- surface-chlorinated monoclinic HfO2(-111) (Cl coverage: 9.2 atoms/nm²), ligand transfer Cl* + Al(CH3)3 → CH3* + AlCl(CH3)2, which hands CH3 to a top Hf atom (originally bonded to 4 O and 3 Cl), 1.31 nm² surface cell: HSE06-D3(BJ)//r2SCAN+rVV10 (remark: not checked against measurements; a far lower form of the product probably exists; includes the strain of a crowded layer) reaction energy (from the separated reactants to the separated products) 0.31 eV, reaction energy (from the separated reactants to the adsorbed products, before desorption) -0.27 eV, desorption energy of the gaseous product 0.57 eV
- clean anatase TiO2(101), surface O atom (bonded to 3 Ti, and to Cl of the adsorbate; 0.5 Å below the adsorbate-free surface's top heavy atom) beside intact adsorbed ClF3, adsorption density 0.86 nm⁻²: PBEsol ΔSCF on r2SCAN+rVV10 geometries (remark: its lab check passed, but had no case like this; at best metastable, as a reacted form is lower) core-level O 1s binding energy (from the vacuum level of the adsorbate-free surface, calibrated to one measured line) 536.57 eV, core-level O 1s binding-energy shift (relative to the substrate's own line) 0.90 eV
- Al(CH3CH(CH2)CH3)3 adsorbed on Al-terminated θ-CuAl2(001) precovered with 1.6 hfac per nm², 1.83 nm² cell, hfac: hexafluoroacetylacetonate: rev-vdW-DF2 (remark: the surface itself rearranges; it may split as it lands) longest Al-C bond length within the adsorbate 2.01 Å, longest C-C bond length within the adsorbate 1.54 Å, C-H bond length within the adsorbate 1.14 Å
- water-only wet step that hydrolyses the Si-O bond of Si(CH2Cl)(CH3)2-OSiH3 (silylated oxide or low-k film cluster model), associative reaction in pure water with 3 more waters included explicitly: PBE0-D3(BJ)/SMD//B3LYP-D4 (remark: this method missed its lab check) Gibbs energy of the reactant complex relative to the separated reactants (25 °C) 20.3 kJ/mol, Gibbs energy of the first transition state relative to the separated reactants (Si-O forms, 25 °C) 129.7 kJ/mol, Gibbs energy of the first intermediate relative to the separated reactants (adduct, 25 °C) 123.3 kJ/mol, Gibbs energy of the second intermediate relative to the separated reactants (adduct, 25 °C) 128.7 kJ/mol, Gibbs energy of the third transition state relative to the separated reactants (Si-O breaks and 2 H transfers, 25 °C) 127.9 kJ/mol, Gibbs energy of the product complex relative to the separated reactants (25 °C) 26.2 kJ/mol